Simulation summary

Crystal; Symmetry; Theory; Result
ZrRhAu; I4mm, tetragonal; r2SCAN meta-GGA; density of electronic states at ε_F 0.69 per eV per atom
Ca3Cu6As5; Pmmn, orthorhombic; r2SCAN meta-GGA; "average Bader charge of Ca 1.42 e; average Bader charge of Cu 0.06 e; average Bader charge of As -0.92 e"